Simulation summary

Crystal & Functional & Remark & Result & experiment \\
\hline
Ti(0001) (P6₃/mmc) on a PdTe₂(0001) (P3̄m1) substrate & r2SCAN+rVV10 & - & interface separation energy 2.80 J/m2; shortest interatomic distance across the interface 2.63 Å; work function of Ti minus that of PdTe₂ -0.266 eV & - \\
V₂AlC(0001) (P6₃/mmc) on a Ca₂SiO₄(100) (Pnma) substrate, lattice match 2 & r2SCAN+rVV10 & this method failed a lab check: work of separation & interface separation energy 0.899 J/m2 & - \\
interface between Al(001) and corundum-structured Al₂O₃(112̄0) & r2SCAN+rVV10 & this method failed a lab check: a work of adhesion's change between two substrates & work of interfacial separation per unit area 1.40 J/m2; metal–substrate work of adhesion W_a (not exceeding 2σ_metal) 1.40 J/m2; equilibrium contact angle 80.1 ° & Al on Al2O3: work of adhesion = 0.95 J/m² (liquid metal, at metal's melting point) \\
NbSi₂(101̄1) (P6₂22) on a SrZnF₄(112) (I4₁/a) substrate & r2SCAN+rVV10 & this method failed a lab check: work of separation & interface separation energy 0.912 J/m2 & - \\
Fm-3m KCl(100) on P42/mnm TiO2(100) & r2SCAN+rVV10 & - & interface separation energy 0.358 J/m2; shortest interatomic distance across the interface 2.61 Å; interfacial dipole energy -0.768 eV & - \\
Ti₃SiC₂(0001) (P6₃/mmc) on an Au(111) (Fm3̄m) substrate & r2SCAN+rVV10 & - & interface separation energy 4.25 J/m2; shortest interatomic distance across the interface 2.63 Å; work function of Ti₃SiC₂ minus that of Au -0.383 eV & - \\
NbO(100) (Pm3̄m) on a Mo₂N(001) (I4₁/amd) substrate & r2SCAN+rVV10 & - & interface separation energy 4.87 J/m2; shortest interatomic distance across the interface 2.16 Å; work function of NbO minus that of Mo₂N -0.376 eV & - \\
Zr₂InN(0001) (P6₃/mmc) on an Ir(111) (Fm3̄m) substrate, lattice match 3 & r2SCAN+rVV10 & - & interface separation energy 6.16 J/m2; shortest interatomic distance across the interface 2.56 Å; work function of Zr₂InN minus that of Ir -1.09 eV & - \\